First-principles data

r²SCAN+D3(BJ)-ATM run on triclinic C4Br4S3 (No. 2), +1.5% biaxial strain in the (010) plane finished: CBM effective mass = 1.60 m0
revTPSS run on Y2TeO6 (I-42m) finished: CBM effective mass = 0.62 m0
PBEsol run on NaTaF6 (P42/mcm), +6.75% shear strain between [001] and [110] (remark: doubtful) finished: CBM effective mass = 6.70 m0
PBEsol run on Sr2Ca2Sb2S (I4/mmm) finished: CBM effective mass = 0.24 m0
r2SCAN run on monoclinic ordered PbMg0.5Zn0.5Te2 (No. 6) finished: CBM effective mass = 0.48 m0
r2SCAN run on monoclinic BaAs2O6 (No. 15), -1.5% uniaxial strain along [001] finished: CBM effective mass = 0.49 m0
AK13 run on orthorhombic Ca2GeSb2 (No. 36) (remark: doubtful) finished: CBM effective mass = 0.46 m0
r2SCAN run on Sc2VAsO8 (I-4), +2% uniaxial strain along [001] finished: CBM effective mass = 3.45 m0
SCAN+rVV10 run on Cs3NaTe4 (Immm) finished: CBM effective mass = 0.28 m0
PBEsol run on rhombohedral ordered Rb0.75K0.25InAsH (No. 160) finished: CBM effective mass = 0.08 m0
LDA run on monoclinic Li2CdSiS2Se2 (No. 7) finished: CBM effective mass = 0.21 m0
PBEsol run on tetragonal KAlSiO4 (No. 82) finished: CBM effective mass = 0.50 m0